[r²SCAN-L] Ti6PdSn [Pm-3], neutral Ti on the Sn site, periodic cell with 32 atoms: density of states within about 0.4 eV of the Fermi level = 1.372 states/eV per atom
[HSE06 hybrid DFT] Sc2Al3Si2 [C2/m]: density of states within about 0.4 eV of the Fermi level = 0.253 states/eV per atom
[DFT (PBEsol)] Ti2PtNiCu2Al2 [P-4m2], W at the Ti position, 1 out of 8: density of states within about 0.4 eV of the Fermi level = 0.394 states/eV per atom
[DFT (PBEsol)] Sn5Ge4Si3 [Cm], Tl at the Sn position (next to 1 Ge and 3 Sn), 1 out of 15: density of states within about 0.4 eV of the Fermi level = 0.200 states/eV per atom